First-principles data

CO2 adsorbed on Ru(0001) by rev-vdW-DF2 -> adsorption-induced change in zero-point energy -0.02 eV, Bader net charge Q<sub>ads</sub> -0.87 e, work function change upon adsorption at one adsorbate per 1.02 nm² 0.36 eV, upper end of the adsorbate's harmonic vibrational spectrum 1289 1/cm
gaseous P(vinyl)3, name: trivinylphosphine by ωB97M-V//ωB97X-D3(BJ) -> energy change on structural relaxation of the cation after vertical ionization -0.67 eV
2H-MoS<sub>2</sub>, tungsten in an interstitial position, Δμ<sub>i</sub> = 0 for all elements, relative to the elemental phases by HSE (remark: a lower state may be missing; a hybrid suits this metal reservoir poorly; not checked against measurements) -> defect formation enthalpy with the Fermi energy at midgap 5.19 eV, most stable charge state with the Fermi level at midgap 2 e, ΔE<sub>f</sub>(q = +3) with the Fermi energy at the VBM 3.36 eV, ΔE<sub>f</sub>(q = +2) with the Fermi energy at the VBM 3.74 eV, ΔE<sub>f</sub>(q = +1) with the Fermi energy at the VBM 4.53 eV, ΔE<sub>f</sub>(q = 0) with the Fermi energy at the VBM 5.52 eV
adlayer of Me-amd on Si-terminated CoSi2(111), 1.12 nm² cell, Me-amd: N,N'-dimethylacetamidinate by r2SCAN+rVV10//rev-vdW-DF2 (remark: not checked against measurements) -> average formation energy per adsorbate at a coverage of 0.9 nm⁻², relative to gas-phase CH<sub>4</sub>, NH<sub>3</sub> and H<sub>2</sub> 3.33 eV, average formation energy per adsorbate at a coverage of 1.8 nm⁻², relative to gas-phase CH<sub>4</sub>, NH<sub>3</sub> and H<sub>2</sub> 3.50 eV, average formation energy per adsorbate at a coverage of 2.7 nm⁻², relative to gas-phase CH<sub>4</sub>, NH<sub>3</sub> and H<sub>2</sub> 3.66 eV, average formation energy per adsorbate at a coverage of 3.6 nm⁻², relative to gas-phase CH<sub>4</sub>, NH<sub>3</sub> and H<sub>2</sub> 4.02 eV
N diffusion along the coincidence interface of Rh(111) with Ti-terminated TiN(111), matched at 16:13 surface cells, rotated by 13.9°, TiN strained by -0.4% and -0.4% by RPBE (remark: the same calculation in r2SCAN missed its lab check; an idealized interface) -> activation energy for diffusion along [-101] (including any defect formation energy) 1.87 eV, activation energy for diffusion along [1-21] (including any defect formation energy) 1.87 eV, minimum activation energy over directions, referenced to bulk diffusion 0.73 eV, E<sub>a</sub>,gb(min) − E<sub>a</sub>,bulk + ΔE<sub>seg</sub> -1.13 eV
Nb3B3C (Cmcm), r2SCAN structure, axes c < a < b by r²SCAN -> (ρ₀λ)_a, constant mean free path 12.5 ×10⁻¹⁶ Ω m², product of bulk resistivity and electron mean free path for current along b, with constant mean free path 38.9 ×10⁻¹⁶ Ω m², (ρ₀λ)_c, constant mean free path 13.5 ×10⁻¹⁶ Ω m², resistivity-mean free path product ρλ in the constant-λ approximation (from the orientationally averaged conductivity) 16.7 ×10⁻¹⁶ Ω m²
bare Cu(100), ordered monolayer of the phosphonic acid C12H11O3P (R-PO(OH)2 → RPO3H* + ½ H2, R = biphenyl-4-yl) by optB88-vdW on rev-vdW-DF2 geometries (remark: not checked against measurements; a small difference, which magnifies errors; at one density or more, a proton has passed between the heads, so the equation gives their average form) -> incremental reaction energy per added molecule (4.51 → 5.26 nm⁻², negative if exothermic) -0.4 eV
α-Al<sub>2</sub>O<sub>3</sub> (R-3c), arsenic at the oxygen position, charge state -1 by r²SCAN -> smallest eigenvalue of the on-site force-constant matrix of As 13.5 eV/Å², on-site force constant of As along the intermediate principal axis 34.8 eV/Å², on-site spring constant k<sub>max</sub> of arsenic in the direction of greatest stiffness 47.9 eV/Å²
hafnon (HfSiO<sub>4</sub>), arsenic at the oxygen position by DD-RSH-CAM (remark: an unsure finite-size correction; this method missed its lab check) -> (+3/+5) transition level above the valence band 3.77 eV, (+3/+5) transition level below the conduction band 5.09 eV
an isolated pair of neutral He and Cs atoms, lowest electronic state found, classical scattering by the repulsive part of the potential, by centre-of-mass energy by scalar-relativistic r2SCAN (remark: not checked against measurements) -> MTCS at 100 eV 2.06 Å², MTCS at 300 eV 1.01 Å², MTCS at 1000 eV 0.392 Å², MTCS at 3000 eV 0.146 Å²
oxygen interstitial (O_i) in a-In-Ga-Zn-O with In:Ga:Zn = 1:2:1, at a site where it rests at charge 0 as a peroxide ion, with O bonded to Zn at 2.00 Å, Zn at 2.03 Å, Zn at 2.14 Å, and O bonded to Ga at 2.03 Å, Fermi level at the conduction band minimum, against ½O2 by HSE (remark: a learned potential made the glass; not checked against measurements, and a related check on crystals missed; one site in one model) -> formation energy at charge 0 0.89 eV, formation energy at charge -2 -1.21 eV
gallium nitride GaN, hydrogen in an interstitial position, defects of charge +1 at 1×10²⁰ cm⁻³, no scattering by free electrons or holes, mean over crystal directions by r2SCAN + T-matrix and Boltzmann transport (remark: this method missed its lab check on dopants that give free carriers; the defect's scattering is probably a little low; rough, as an atom is too loosely held to be harmonic) -> reduction in lattice thermal conductivity at 300 K 58 %, excess thermal resistivity at 300 K 5.8 m K/kW
benzaldehyde adsorbed on bare RuO2(110), undissociated, 0.85 molecules/nm² by r2SCAN+rVV10 (remark: the slab's magnetism is unchecked; the slab's magnetism is probably much exaggerated) -> length of the shortest adsorbate-to-surface O-Ru bond 2.13 Å, largest adsorption-induced change in C-O bond length 0.027 Å, largest change in C-C bond length on adsorption -0.025 Å, largest adsorption-induced change in C-H bond length -0.013 Å
clean TiN(100), MoO2Br2 adsorbed on a full inhibitor layer of bis(dimethylamino)dimethylsilane (bound by SiMe2(NMe2)2 → SiC4H12N* + C2H6N*; 1.1 per nm²), less one molecule per cell,, supercell area of 1.78 nm² by transition-state theory on optB88-vdW//r2SCAN+rVV10 (remark: not checked against measurements; its electronic state is in doubt; with estimated vibrations) -> Arrhenius E<sub>a</sub> for molecular desorption at 400 °C 4.51 eV, log10(k<sub>des</sub>/s⁻¹) for molecular desorption at 250 °C -24.4, log10(k<sub>des</sub>/s⁻¹) for molecular desorption at 400 °C -14.7, log10(k<sub>des</sub>/s⁻¹) for molecular desorption at 550 °C -8.6
gas-phase ion-pair formation e⁻ + InH3(PMe3) → InH3⁻ + PMe3⁺ + e⁻ by r2SCAN-D4//ωB97X-D3(BJ) (remark: not checked against measurements) -> thermochemical threshold at 0 K 7.78 eV
C substituted on the Si site in the B20 CoSi(001)/O-terminated low-quartz SiO<sub>2</sub>(0001) coincidence interface, solute at the most open of the Si sites, 1.54 nm² of interface per solute, matching 8:7 surface unit cells, rotated 0°, SiO<sub>2</sub> at 2.9% and 1.8% strain by r²SCAN (remark: not checked against measurements; an idealized interface, with no sites tried inside the SiO2; the partner has distorted; the host has moments that may be an artifact; the interface was relaxed in a higher electronic state; the solute relaxes over 1 Å off that site) -> segregation energy E<sub>seg</sub> (zero: solute substituting in bulk CoSi, negative: bound) -2.04 eV